| Crystal | System | Functional | dTS(C–S) of the bond cleaved in the reaction [Å] | Lower bound on the saddle-point imaginary frequency [cm⁻¹] |
|---|---|---|---|---|
| clean ruthenium (0001) surface | reaction PhSH → S* + C6H5* + H* (in which further bonds part too; PhSH = benzenethiol), surface cell area 1.01 nm² | r2SCAN+rVV10 | 2.09 | 292 |